First-principles data

1. Sc2PdSi3 [Pmmn]: r²SCAN mean screening shift of Pd 3d5/2 0.73 eV